DFT results

Within DFT-r2SCAN, TiTaGe2Si2 in F222 (+3% shear strain between [010] and [001]) is found to have a density of states within about 0.2 eV of the Fermi level of 0.271 states/eV per atom, an energy relative to the unstrained cell of 3.978 meV/atom and a shear stress of 2.808 GPa.
Ba6AgIn in P-6m2 (at 1 GPa) was studied in PBE+SOC, where its density of states within about 0.2 eV of the Fermi level equals 1.377 states/eV per atom.
Within DFT-PBE, Ni4AlSi in P-6m2 (on the lattice of Ni4InSi) is found to have a density of states within about 0.2 eV of the Fermi level of 0.617 states/eV per atom.
Within DFT (LDA), AsGaB2N4 in Pm, no. 6 is found to have a density of states within about 0.2 eV of the Fermi level of 0.031 states/eV per atom.
Within DFT-r2SCAN, a two-dimensional (2D) nanosheet of SnMoTe4 is found to have a density of states within about 0.2 eV of the Fermi level of 0.670 states/eV per atom.
Si5C4Ge in R3m, no. 160 (at 5 GPa) was studied in DFT-r2SCAN (remark: doubtful: the cell's symmetry or starting geometry may have kept it from a lower structure), where its density of states within about 0.2 eV of the Fermi level equals 0.212 states/eV per atom.
Y2In in P63/mmc, no. 194 was studied in DFT-PBEsol, where its density of states within about 0.2 eV of the Fermi level equals 1.304 states/eV per atom.
Within LAK, BaSrNbPbO6 in Pmmm, no. 47 is found to have a density of states within about 0.2 eV of the Fermi level of 0.051 states/eV per atom.